First-principles data

Q: What does r2SCAN give for intermetallic ScHfAu4 (C2/m) (remark: metallic, and in good metals electrons carry most of the heat)?
A: The Pugh ratio (K/G) is 2.39, the longitudinal wave speed c_L is 3.94 km s⁻¹, the transverse sound velocity is 2.04 km s⁻¹, the average speed of sound is 2.28 km s⁻¹, the θ_D is 258 K and the κ_min is 0.64 W/m·K.

Q: What does r2SCAN give for La4Ni2InB6 (R-3m) (remark: metallic, and in good metals electrons carry most of the heat)?
A: The Pugh ratio (K/G) is 1.23, the longitudinal wave speed c_L is 5.16 km s⁻¹, the transverse sound velocity is 3.22 km s⁻¹, the average speed of sound is 3.55 km s⁻¹, the θ_D is 421 K and the κ_min is 1.0 W/m·K.

Task: estimate the r2SCAN result for thorium aluminum carbide (ThAl4C4) (I4/m).
Answer: Pugh ratio (K/G) 1.52, longitudinal wave speed c_L 7.52 km s⁻¹, transverse sound velocity 4.45 km s⁻¹, average speed of sound 4.93 km s⁻¹, θ_D 632 K and κ_min 1.7 W/m·K

Q: What does r2SCAN give for ZnNbO3F (C2/m)?
A: The Pugh ratio (K/G) is 4.34, the longitudinal wave speed c_L is 6.20 km s⁻¹, the transverse sound velocity is 2.60 km s⁻¹, the average speed of sound is 2.94 km s⁻¹, the θ_D is 369 K and the κ_min is 1.1 W/m·K.

Q: What does r²SCAN+rVV10 give for ordered W0.25Mo0.75Te0.5Se1.5 (P-6m2)?
A: The Pugh ratio (K/G) is 1.40, the longitudinal wave speed c_L is 3.51 km s⁻¹, the transverse sound velocity is 2.12 km s⁻¹, the average speed of sound is 2.35 km s⁻¹, the θ_D is 250 K and the κ_min is 0.55 W/m·K.

Task: estimate the r2SCAN result for Mg3In2Sn (P4/mmm) (remark: metallic, and in good metals electrons carry most of the heat).
Answer: Pugh ratio (K/G) 2.62, longitudinal wave speed c_L 3.79 km s⁻¹, transverse sound velocity 1.91 km s⁻¹, average speed of sound 2.14 km s⁻¹, θ_D 224 K and κ_min 0.52 W/m·K

Task: estimate the r²SCAN+rVV10 result for scandium telluride (Sc5Te6) (C2/m) (remark: metallic, and in good metals electrons carry most of the heat).
Answer: Pugh ratio (K/G) 1.53, longitudinal wave speed c_L 4.35 km s⁻¹, transverse sound velocity 2.57 km s⁻¹, average speed of sound 2.85 km s⁻¹, θ_D 283 K and κ_min 0.59 W/m·K

Task: estimate the r2SCAN result for intermetallic Sc5Al2Bi (I4/mcm) (remark: metallic, and in good metals electrons carry most of the heat).
Answer: Pugh ratio (K/G) 1.57, longitudinal wave speed c_L 5.33 km s⁻¹, transverse sound velocity 3.13 km s⁻¹, average speed of sound 3.47 km s⁻¹, θ_D 366 K and κ_min 0.81 W/m·K